| Formula | Space group | System | Theory | Remark | Theoretical energy gap [eV] |
|---|---|---|---|---|---|
| PtAg2Cu5 | Cm | - | BLYP | - | 0.00 |
| Au2Ag6Sb(010) slab | Immm | 17.4 Å thick layer | HISS | - | 0.00 |
| EuFCl(100) slab | P4/nmm | 4.0 Å thick layer | HSE06 | - | 2.78 |
| Ga3Al2N2As3 | R3m | - | HSE06 | - | 0.00 |
| Np2NSb | R-3m | - | HSE06 | - | 0.00 |
| Pt2AgGa2(100) slab | P4/mbm | 3.7 Å thick layer | TASK | - | 0.00 |
| TaNb9(110) slab | P4/mmm | 4.6 Å thick layer | HSE12s | - | 0.00 |
| ScRhAu2 | I4/mmm | (100) surface, 3.9 Å film | HSE12 | - | 0.00 |
| Hg2Zn3S2Te3 | Imm2 | - | r2SCAN | - | 0.27 |
| SnSi2Ge3 | Cmc2_1 | - | HSE06 | doubtful | 0.22 |
| TiSn2S6 | R-3 | - | r²SCAN+rVV10 | - | 0.47 |
| Cd4I5Br3 | Pm | - | HSE06+D3 | - | 3.31 |